With optB88-vdW//r²SCAN+rVV10, we obtain for the reaction Ru(EtCp)2 → Ru(EtCp)* + EtCp* (Ru(EtCp)2 = bis(ethylcyclopentadienyl)ruthenium) on amorphous WO3 with 4.1 OH/nm² (model of the native oxide on W) (1.46 nm² cell) (remark: not checked against measurements; one patch of a glass that a learned potential made) an E(adsorbed products) − E(separated reactants) of 0.39 eV.

With ωB97M-V//r²SCAN+rVV10, we obtain for the reaction O-[C4H12NSi]* + HfCl4 → O-HfCl3* + [C4H12NSi]Cl at a full inhibitor layer of bis(dimethylamino)dimethylsilane (bound by SiMe2(NMe2)2 + H* → SiC4H12N* + C2H7N; 1.8 per nm²), less one molecule per cell, on amorphous Al2O3 surface with an OH density of 7.2 nm⁻² (1.11 nm² cell) (remark: not checked against measurements; one patch of a glass that a learned potential made; the slab has a lower form) an E(adsorbed products) − E(separated reactants) of -1.01 eV and an E(separated products) − E(separated reactants) of 0.09 eV.

With rev-vdW-DF2, we obtain for the bond scission of adsorbed CH3N that gives CH2N* and H* on nickel (111) (remark: not checked against measurements) a reaction energy for separately adsorbed reactants and products of 0.12 eV.

Calculations on the reaction [C8H20NSi]* + Hf(NMe2)4 → NMe2* + [C8H20NSi]Hf(NMe2)3* (Hf(NMe2)4 = tetrakis(dimethylamido)hafnium) at a full inhibitor layer of butyl(dimethylamino)dimethylsilane (bound by SiMe2(nBu)(NMe2) → SiC8H20N* + ½ H2; 2.0 per nm²), less one molecule per cell, on pristine W(110) (1.48 nm² cell) with rev-vdW-DF2//r²SCAN+rVV10 (remark: not checked against measurements) yield an E(adsorbed products) − E(separated reactants) of -0.17 eV.

With optB88-vdW//r²SCAN+rVV10, we obtain for the reaction MeSO3H → O3SMe* + H* (by O-H scission, opening one of the surface's Si-N bonds; MeSO3H = methanesulfonic acid) on amorphous Si3N4 surface with 4.3 NH2 nm⁻² and 4.3 NH nm⁻² (1.16 nm² cell) (remark: not checked against measurements; its edge-sharing tetrahedra may be unusually reactive; one patch of a glass that a learned potential made; the slab has a lower form) an E(adsorbed products) − E(separated reactants) of -1.38 eV.

With optB88-vdW//rev-vdW-DF2, we obtain for the bond scission of adsorbed CH2CHCH2O that gives CH2CHCHO* and H* on rhodium (111) (remark: not checked against measurements) a reaction energy for separately adsorbed reactants and products of -0.60 eV.

With r²SCAN+rVV10, we obtain for the reaction OH* + benzotriazole → C6H4N3* + H2O on methylated amorphous SiO2 (a model of SiOCH), with 2.8 Si-CH3 and 1.4 OH per nm² (1.45 nm² cell) (remark: not checked against measurements; one patch of a glass that a learned potential made; the slab may have a lower form) an E(adsorbed products) − E(separated reactants) of 0.02 eV, an E(separated products) − E(separated reactants) of 0.33 eV and a by-product desorption energy of 0.31 eV.

With RPBE//rev-vdW-DF2, we obtain for the bond scission of adsorbed NHN that gives N2* and H* on ruthenium (10-11) (remark: not checked against measurements) a reaction energy for separately adsorbed reactants and products of -0.30 eV.